Crystal, Symmetry, System, Theory, Remark, Surface energy σ [J m⁻²]
AlFeMnW, "F-43m, cubic", "(1 1 0) surface plane, 4.1 Å film", SOGGA, doubtful: it includes the strain energy of another functional's geometry, 3.07
NiSrGe2, "Cmcm, orthorhombic", "(0 0 1) surface plane, 4.2 Å film", SevenNet-l3i5 (machine-learned potential), -, 0.66
BiLuO4, "C2/c, monoclinic", "(0 1 0) surface plane, 16.4 Å film", r2SCAN+D4, -, 1.59
MnV10, "C2/m, monoclinic", "(1 0 0) surface plane, 6.9 Å film", OFR2, doubtful: it includes the strain energy of another functional's geometry, 2.99
Cd2HgO3, R-3m, "(11-20) surface, 5.1 Å film", MACE-MPA-0 (machine-learned potential), -, 0.58
Zn2CdMgO4, "I-4m2, tetragonal", "(1 0 0) surface plane, 6.6 Å film", HSE06, -, 0.59
Al6MnSi2, "P-62m, hexagonal", "(10-10) surface plane, 5.9 Å film", SevenNet-0 (machine-learned potential), -, 0.68
Ag3TeSe4, "Pmn21, orthorhombic", "(1 1 0) surface plane, 11.0 Å film", mBEEF, doubtful: it includes the strain energy of another functional's geometry, 0.04